| Formula | Case | Theory | Remark | Result |
|---|---|---|---|---|
| isolated slab with 12 metal-atom layers built from bulk ferroelectric Pca21 Hf₀.₅Zr₀.₅O₂ in the (011) orientation | polar axis along c, alternating Hf and Zr planes, clean surfaces | one-shot HSE06 on r2SCAN+rVV10 orbitals and geometries | not checked against measurements | energy of the crystal that it was cut from relative to the bulk monoclinic (P21/c) phase 66.1 meV per cation |
| hexafluorobutadiene adsorbed on GaN(0001), with NH2 on three in four of the top Ga atoms and NH3 on the rest | coverage 0.95 per nm², intact | r2SCAN+rVV10 | the slab has an unscreened polarization field; at best metastable, as a reacted form is lower in r2SCAN+rVV10 | net Bader charge on the adsorbate -0.05 e; vacuum level shift on adsorption 0.06 eV |